Calculated properties

Si$_{3}$Ge:Sn (P-4m2, [Sn] = 2.5×10²⁰ cm⁻³, 2.08% of Ge sites), atomically ordered alloy, neutral dopants on a regular lattice, r2SCAN cell of the dopant-free crystal, SOC off; DFT-r2SCAN (remark: not checked against measurements); no. of free carriers per dopant (host conduction or valence band) 0.00
Ge (Fd-3m) with Si on 0.463% of the Ge sites (2.0×10²⁰ cm⁻³), periodic array of neutral dopants, at the undoped r2SCAN lattice, no spin-orbit coupling, conduction band edge taken at L; DFT-r2SCAN (remark: not checked against measurements); no. of free carriers per dopant (host conduction or valence band) 0.00
zinc-blende SiC (3C, F-43m) with 3.12% Sn substitution on the C sublattice (1.5×10²¹ dopants/cm³), periodically repeated neutral dopants, lattice constants fixed at the undoped r2SCAN values, no SOC; TASK on r2SCAN geometries (remark: not checked against measurements); no. of free carriers per dopant (host conduction or valence band) 0.00
InP (F-43m) with Bi on 3.12% of the P sites (6.1×10²⁰ cm⁻³), periodic array of neutral dopants, at the undoped r2SCAN+rVV10 lattice, no spin-orbit coupling; TASK on r2SCAN geometries (remark: not checked against measurements); no. of free carriers per dopant (host conduction or valence band) 0.00
SnO$_{2}$:Ce (P42/mnm, 2.08% of Sn sites, [Ce] = 5.7×10²⁰ cm⁻³), periodically repeated neutral dopants, lattice constants fixed at the undoped r2SCAN values, no SOC; TASK on r2SCAN geometries (remark: not checked against measurements); no. of free carriers per dopant (host conduction or valence band) 0.00
SiGe:Sn (F-43m, [Sn] = 1.5×10²¹ cm⁻³, 6.25% of the Ge sublattice), atomically ordered alloy, neutral dopants on a regular lattice, r2SCAN cell of the dopant-free crystal, SOC off; LAK on r2SCAN geometries (remark: not checked against measurements); no. of free carriers per dopant (host conduction or valence band) 0.00
InAs:Ga (F-43m, [Ga] = 1.1×10²¹ cm⁻³, 6.25% of the In sublattice), neutral dopants in a periodic supercell, lattice constants fixed at the undoped r2SCAN+rVV10 values, without SOC; HSE06 on r2SCAN geometries (remark: not checked against measurements); no. of free carriers per dopant (host conduction or valence band) 0.00; computed undoped host band gap 0.382 eV; computed minimum filled-to-empty band gap E$_{gap}$ of the doped material across the Brillouin-zone sampling points 0.335 eV
InGaZnO4 (R3m) with Sn on 25% of the Zn sites (3.1×10²¹ cm⁻³), crystal with Ga and Zn in separate layers, periodic array of neutral dopants, at the undoped r2SCAN lattice, no spin-orbit coupling; DFT-r2SCAN (remark: not checked against measurements; one dopant per cell can't show mixed charge states); no. of free carriers per dopant (host conduction or valence band) 0.00